Simulation summary

Formula & Space group & Theory & Formation energy from the elements [eV/atom] \\
\hline
SnGeSi2O8 & R3m & MACE-MPA-0 (machine-learned potential) & -2.20 \\
MgLu$_2$Ga & Fm$\bar{3}$m & DFT-PBEsol & -0.30 \\